Calculations on CH3O adsorbed on Ir(111) precovered with 1.9 (Cp) per nm² (1.61 nm² cell) with RPBE//rev-vdW-DF2 (remark: the same calculation in rev-vdW-DF2 missed its lab check on clean surfaces; the layer has a lower arrangement that the search missed) yield a formation energy (against CH4(g), H2O(g) and H2(g)) of 2.03 eV.
Calculations on the reaction Ni(CH2CHCH2)(Cp)* → Ni(CH2CHCH2)* + (Cp)* on Al/Ni-terminated NiAl(110) precovered with 12.8 Al per nm² (0.94 nm² cell) with rev-vdW-DF2 (remark: this method missed its lab check on clean surfaces' barriers; the barrier may be far too high, as the path may not begin at the reactant's lowest pose; the saddle has no imaginary mode on a rigid slab; DFT didn't follow the whole path; it binds differently on the clean surface; the clean surface's value is doubtful) yield an energy of the transition state less that on the clean surface, both relative to the gas of -1.54 eV.
Calculations on vanadium (V, which isn't a vacancy) on Nb's site in ferroelectric LiNbO3 [R3c] with r2SCAN with HSE06 band edges (remark: less sure for a partly filled d or f shell; the carriers may be the host's own; a charge may not be stable; the host's gap is unsure; this method missed its lab check) yield a transition level above valence band (+4/+3) of 1.00 eV, a transition level below conduction band (+4/+3) of 4.03 eV, a transition level above valence band (+3/+2) of 1.15 eV, a transition level below conduction band (+3/+2) of 3.88 eV, a transition level above valence band (+2/0) of 1.23 eV and a transition level below conduction band (+2/0) of 3.80 eV.
Calculations on an H atom (neighbours Ga at 1.54 Å (which has 3 O), Zn at 2.23 Å (4 O); nearest O at 2.63 and 2.66 Å) at an O vacancy holding one H (charge 0; as H on metal; the missing O was bonded to 2 Ga and 1 Zn; nearest metals Ga at 1.6 Å, Zn at 2.1 Å, Ga at 2.8 Å, Ga at 3.1 Å and Ga at 3.2 Å) in amorphous Ga-Zn-O with Ga:Zn = 5:1 with r2SCAN (remark: not checked against measurements; a learned potential made the glass; this form is never the stable one in HSE06) yield an isotropic ¹H hyperfine coupling of 6.8 MHz, a principal ¹H hyperfine value (smallest in size) of 5.6 MHz, a principal ¹H hyperfine value (middle in size) of 6.0 MHz and a principal ¹H hyperfine value (largest in size) of 8.7 MHz.
With r2SCAN on HSE06 geometries, we obtain for the Li_{Ga}–Sn_{Ga} complex in monoclinic Ga2O3 (charge 0, spin 1/2, on the Ga site with 6 O at a mean 2.00 Å and the Ga site with 6 O at a mean 2.00 Å, about C1 symmetry, nucleus: O with 2 Ga at 1.80 Å and 1 Li at 1.97 Å, 2.91 Å from the atom with the most spin) a quadrupole coupling eQVzz/h of ¹⁷O of 4.96 MHz and a net spin on the atom (in its Voronoi cell) of 0.076 electrons.
Calculations on the Al_{Zr}–V_{O} complex in HfO4Zr [Pc, No. 7] (polar orthorhombic phase, Hf and Zr in alternate (001) planes, charge 0, spin 1/2, on the O site with 2 Hf and 2 Zr at a mean 2.19 Å, about C1 symmetry, nucleus: Hf with 6 O at 2.03 to 2.25 Å, 3.44 Å from the atom with the most spin) with r2SCAN on HSE06 geometries (remark: hardly checked against measurements for such a metal; the isotropic part lacks core polarization) yield an isotropic ¹⁷⁷Hf hyperfine coupling a of 12.1 MHz and an axial ¹⁷⁷Hf hyperfine coupling b (A∥ = a + 2b) of 5.83 MHz.
Calculations on the thermal ALD cycle Ru(chd)(CO)3 / purge / O2 / purge for Ru on Ru(10-15) (doses: 10 Pa for 2 s then 100 Pa for 10 s, with 5 s purges, chd: 1,3-cyclohexadiene) with a mean-field microkinetic model on RPBE//rev-vdW-DF2 (worse than guessing on published processes) (remark: this model missed its lab check; every site acts as a step edge in the model; the precursor already loosens a ligand as it lands; the model has no sink for the precursor's carbon, so any that stays limits growth; saturation is unsure, as dense layers rebuild the surface; etching; that may be false, as this functional puts deposition too far uphill; the outcome rests on a by-product's vapour pressure, which is very unsure; etching may be this functional's error) yield a net Ru growth per cycle (400 °C) of -21000 atoms/nm².
With PBE0-D3(BJ)//ωB97X-D3(BJ), we obtain for HfH(CH3O)3 + H2 → HfH2(CH3O)2 + CH3OH (gas-phase protonolysis) (remark: the same calculation in ωB97M-V missed its lab check on transition metals' reaction enthalpies) a reaction enthalpy at 298 K of 171.3 kJ/mol.
With r2SCAN-D4/SMD//B3LYP-D4, we obtain for the GeH(OH)2-SiH3 + HF2⁻ + NH4⁺ reaction (aqueous, Ge-Si cleavage, SiGe cluster model) (3 further explicit waters, etchant at 1 mol/L, its parts already together, associative path) (remark: this method missed its lab check) a Gibbs energy of the reactant complex relative to the separated reactants (25 °C) of 7.2 kJ/mol, a Gibbs energy of the first intermediate relative to the separated reactants (adduct, 25 °C) of 29.8 kJ/mol, a Gibbs energy of the second transition state relative to the separated reactants (Ge-Si breaks, 25 °C) of 142.8 kJ/mol, a Gibbs energy of the second intermediate relative to the separated reactants (with the bond broken and a new group on the center, 25 °C) of 128.8 kJ/mol, a Gibbs energy of the third transition state relative to the separated reactants (2 H transfers, 25 °C) of 121.9 kJ/mol and a Gibbs energy of the product complex relative to the separated reactants (25 °C) of -29.2 kJ/mol.
With transition-state theory on RPBE//r2SCAN+rVV10, we obtain for the reaction N-H* + N-Ti(OiPr)3* → (N)2Ti(OiPr)2* + iPrOH (later ligand exchange; following N-H* + Ti(OiPr)4 → N-Ti(OiPr)3* + iPrOH; the grafted Ti is bonded to one NH of the surface) on β-Si3N4(0001) slab with 6.0 NH2 and 6.0 NH surface sites per nm² (1.50 nm² cell) (remark: r2SCAN+rVV10 missed its lab check on barriers; may be largely strain) a log10 of the rate constant of crossing the barrier in s⁻¹ (100 °C) of -6.5, a log10 of the rate constant of crossing the barrier in s⁻¹ (200 °C) of -2.6, a log10 of the rate constant of crossing the barrier in s⁻¹ (300 °C) of 0.0 and a log10 of the rate constant of crossing the barrier in s⁻¹ (400 °C) of 1.8.
Calculations on the gas-phase protolysis MgCp2 + HCl → MgCpCl + CpH with ωB97M-V//ωB97X-D3(BJ) yield a Eckart tunneling factor at the highest transition state (100 °C) of 1, a Eckart tunneling factor at the highest transition state (200 °C) of 1, a Eckart tunneling factor at the highest transition state (300 °C) of 1 and a Eckart tunneling factor at the highest transition state (400 °C) of 1.
With r2SCAN on HSE06 geometries, we obtain for the Al_{C}–Be_{C} complex in diamond (C) (charge +1, spin 1, about C3v symmetry, nucleus: C with 4 C at 1.50 to 1.55 Å, 1.5 Å from the atom with the most spin, mean of 3 alike) a net spin on the atom (in its Voronoi cell) of 0.002 electrons.
Calculations on the Y_{Hf}–Zr_{Hf} complex in baddeleyite-type HfO2 (charge -1, atom: O with 1 Zr at 1.99 Å, 1 Hf at 2.08 Å and 1 Y at 2.17 Å, 2.0 Å from the defect) with HSE06 ΔSCF on r2SCAN geometries (remark: such values missed their lab check) yield a core-level O 1s binding-energy shift (relative to the same site in the perfect crystal) of -0.57 eV and a core-level O 1s binding-energy shift (relative to the mean over O's sites in the perfect crystal) of -0.83 eV.
Calculations on the Ge_{Si}–Cu_{i} complex in α-quartz O2Si (charge +2, spin 1/2, about C1 symmetry, nucleus: O with 2 Si at 1.65 to 1.67 Å and 1 Cu at 2.24 Å, 2.24 Å from the atom with the most spin) with HSE06 yield an isotropic ¹⁷O hyperfine coupling a of -19.9 MHz, an axial ¹⁷O hyperfine coupling b (A∥ = a + 2b) of -6.64 MHz, a net spin on the atom (in its Voronoi cell) of 0.032 electrons, a net s spin on the atom (in its PAW sphere) of 0.003 electrons and a net p spin on the atom (in its PAW sphere) of 0.029 electrons.
With r2SCAN, we obtain for an O atom (bonded to 1 In and 2 Ga; to 2 In and 2 Ga without the defect; 3.28 Å from the defect) at an O vacancy (charge +2; the missing O was bonded to 2 In and 1 Ga; nearest metals Ga at 2.0 Å, In at 2.5 Å, In at 3.0 Å, In at 3.2 Å and Ga at 3.4 Å) in amorphous In-Ga-O with In:Ga = 3:1 (remark: not checked against measurements; a learned potential made the glass; includes a lasting rearrangement of the glass; without the cell's charged background, about 0.2 eV higher per unit of positive charge; with the core hole its sign may differ) an initial-state O 1s binding-energy shift (relative to its element's mean in the defect-free film) of -0.32 eV and an initial-state O 1s binding-energy shift (relative to the same atom without the defect) of -0.48 eV.
With PBEsol on rescaled r2SCAN geometries, we obtain for the Ti-Cl complex formed by replacing two Mo atoms with one Ti and one Cl in cubic Mo [Im-3m, No. 229] (108-site supercell, 4.15 Å apart, on lattice sites 4.46 Å apart, sharing 2 host neighbours) (remark: the same calculation in r2SCAN missed its lab check on indium's pairs in Cu and Ag) a binding energy (positive if they attract) of 0.007 eV.
With a mean-field microkinetic model on r2SCAN+rVV10//rev-vdW-DF2 (worse than guessing on published processes), we obtain for thermal ALD of TiN on N/Ti-terminated TiN(100) using TiCl4 and then (CH3)3CNH2 (doses: 10 Pa for 2 s then 100 Pa for 10 s, with 5 s purges) (remark: this model missed its lab check; the model lacks some of a nitride's states, so a lack of growth may be false; no growth of TiN; that may be false, as this functional puts deposition too far uphill) a net N growth per cycle (100 °C) of 0.00 atoms/nm², a net Ti growth per cycle (100 °C) of 0.00 atoms/nm², a net N growth per cycle (200 °C) of 0.00 atoms/nm², a net Ti growth per cycle (200 °C) of 0.00 atoms/nm², a net N growth per cycle (300 °C) of 0.00 atoms/nm² and a net Ti growth per cycle (300 °C) of 0.00 atoms/nm².
Calculations on gaseous AsCl2(NiPr2)⁻ (doublet, anion of: dichloro(diisopropylamino)arsine) with ωB97X-D3(BJ) yield a zero-point energy of 5.365 eV.
With ωB97M-V/SMD//B3LYP-D4, we obtain for the aqueous cleavage of the Si-O bond of Si(OSiH3)(OH)2-OSiH3 (a cluster model of SiO2) by F⁻ (2 further explicit waters, etchant at 1 mol/L, associative path) (remark: this method missed its lab check) an electronic energy of the reactant complex relative to the separated reactants of -62.5 kJ/mol, an electronic energy of the first transition state relative to the separated reactants (Si-F forms) of -52.7 kJ/mol, an electronic energy of the intermediate relative to the separated reactants (adduct) of -66.7 kJ/mol, an electronic energy of the second transition state relative to the separated reactants (Si-O breaks) of -21.0 kJ/mol and an electronic energy of the product complex relative to the separated reactants of -48.0 kJ/mol.
Calculations on interstitial-type O defect near the boundary of non-crystalline HfO2 on non-crystalline In2O3 (1.4 Å into the amorphous In2O3 from interface 1, bonded to 2 In + 1 O at charge +2, bonded to 4 In at charge -2) with r2SCAN (remark: one site in one model; the glass itself may hold the carrier; includes a wider rearrangement of the stack; the defect moves or rebonds away from this site; not converged with the cell's size; its depth differs with its charge; the same calculation in HSE06 missed its lab check) yield a transition level above valence band of amorphous In2O3 (+2/0) of 0.32 eV.
Calculations on 3-atom Re nucleus on a Cu(111) substrate (lowest form found, unreacted with the surface) with r2SCAN+rVV10 (remark: this method missed its lab check) yield a binding energy per atom against isolated adatoms (positive if bound) of 1.82 eV, an energy to detach one atom as an isolated adatom of 3.05 eV, an energy per atom relative to the bulk metal of 3.01 eV and a binding energy per atom against free atoms (positive if bound) of 4.95 eV.
Calculations on a Si atom (in Cl3Si; bonded to 3 Cl, and to 2 Rh of the surface) of the adsorbed product of the step SiCl4 → SiCl3* + Cl* on clean Rh(111) surface (coverage 1.01 per nm²) with r2SCAN ΔSCF on r2SCAN+rVV10 geometries (remark: not checked against measurements; the product may have lower forms) yield a core-level Si 2p3/2 binding-energy shift (relative to Si bonded to 4 Cl in gaseous SiCl4, after adding the adsorbate-free surface's work function) of -3.61 eV, an initial-state part of the Si 2p3/2 shift (relative to Si bonded to 4 Cl in gaseous SiCl4, after adding the adsorbate-free surface's work function) of -0.80 eV and a final-state (screening) part of the Si 2p3/2 shift (relative to Si bonded to 4 Cl in gaseous SiCl4, after adding the adsorbate-free surface's work function) of -2.81 eV.
With rev-vdW-DF2 with HSE06 band edges, we obtain for the point defect Sn_{S} in triclinic Ge4S3Se [P-1, No. 2] (an ordered alloy, on the 2i site with 3 Ge neighbours at a mean 2.43 Å, with the pure elements as reservoirs) (remark: not checked against measurements) a formation energy with Fermi level in mid gap of 2.35 eV and a most stable charge with Fermi level in mid gap of 0.00 e.
With r2SCAN, we obtain for an O atom (bonded to 3 Ga; 2.23 Å from the defect) at interstitial H (charge -1; as a hydroxyl; nearest metals Ga at 2.5 Å, In at 2.7 Å, Ga at 2.7 Å, Ga at 2.9 Å and Ga at 2.9 Å) in amorphous In-Ga-O with In:Ga = 1:5 (remark: such values missed their lab check; a learned potential made the glass; metals trap two of the electrons, and in HSE06 such forms are almost never as stable as charge +1) a quadrupole coupling C_Q of ¹⁷O of 4.27 MHz and a field-gradient asymmetry η of 0.47.